| crystal | space group | case | method | remark | formation energy [eV] |
|---|---|---|---|---|---|
| FeAl2 | No. 70 | neutral iron vacancy, 48-site supercell, μ_Fe at the Fe-rich limit | PET-OMat-S (machine-learned potential) | - | 1.75 |
| Zn4SSeTe2 | No. 160 | neutral sulfur-on-tellurium antisite (site 1 of 2), 32-atom cell, chemical potentials of the pure elements | vdW-DF3-opt1 | doubtful: it includes the strain energy of another functional's geometry | -0.78 |
| Ti2IrAl3 | No. 194 | neutral iridium-on-titanium antisite, 36-atom cell, chemical potentials of the pure elements | r2SCAN+D3(BJ)-ATM | - | 0.22 |
| Zr5C4N | No. 12 | neutral carbon vacancy (site 2 of 2), 30-atom cell, chemical potentials of the pure elements | r2SCAN+D3(BJ) | - | 1.50 |